PET-MAD-S 1.6 (machine-learned potential) run on B3V3N8 (P-6), -3% uniaxial strain along [1-100] finished: total energy per atom referenced to zero strain = 6.399 meV per atom, σ_uniaxial (tensile > 0) = -6.899 GPa
PET-OMat-S (machine-learned potential) run on L10 PtZn, -1% biaxial strain in the (001) plane finished: total energy per atom referenced to zero strain = 1.648 meV per atom, half-trace of the in-plane stress tensor (compression negative) = -1.830 GPa
GFN1-xTB (tight binding) run on Ge3Si (P3m1), +1.5% biaxial strain in the (0001) plane finished: total energy per atom referenced to zero strain = 4.866 meV per atom, half-trace of the in-plane stress tensor (compression negative) = 2.080 GPa
rev-vdW-DF2 run on In7GaTeSe7 (P3m1), +3% shear strain between [11-20] and [1-100] finished: total energy per atom referenced to zero strain = 1.702 meV per atom, shear stress σs = 0.592 GPa